(11-20)-oriented MgS5Zn4 surface (space group R3m, #160), 5.8 Å film by PBE -> ionization potential 6.2 eV
Si5Ge3 (space group P-43m), In substituting for Si (next to 4 Si), 20% In by PBE (remark: doubtful) -> net spin moment of the cell 0.312 μB, largest spin moment on one atom 0.026 μB
AlN, neutral aluminum vacancy, 36-atom cell by revTPSS -> net spin moment of the cell 3 μB, largest spin moment on one atom 0.434 μB
(100)-oriented BiLaOSe2 surface (space group P4/nmm, #129), 8.2 Å film by HSE06@PBE -> ionization potential 5.6 eV